DFT results

Ca2RhZn3 in R-3m, #166 / r2SCAN+rVV10 / atomic volume 18.3 Å³ per atom
LuPt2Si in Pnma, (101) surface / PBEsol / work function Φ 3.42 eV
PbSnTeSe in R3m, #160, (11-20) surface plane / RPBE (remark: relaxed again to a volume 10% larger than its try's) / H adsorption energy (RPBE) 1.09 eV
ErY7Ta24N48 in Cm, #8 / r2SCANh (remark: 4f levels left out) / computed band-gap energy 1.39 eV
alpha-manganese molybdate / r2SCAN+U / overpotential for the oxygen evolution reaction (OER) 0.87 V / free energy change from *OH to *O 2.10 eV / Gibbs free energy of OH adsorption 1.38 eV / absolute deviation of ΔG_O − ΔG_OH from 1.6 eV 0.50 eV
Hf5VSb2 in I4/mcm, #140 / r²SCAN / average vacancy-set energy 1.14 eV
W5Si3 in I4/mcm, (211) surface / r²SCAN / surface energy γ 2.45 J m-2
ordered CuGa0.5Al0.5Te2 in I-4, #82, gap: HSE06, wavelength: 589, thickness: 500 / r2SCAN+rVV10 with independent particles and HSE06's gap, at long wavelengths / zero-frequency IPA refractive index n(0) 3.00 / Δn(ω→0) in the IPA 0.010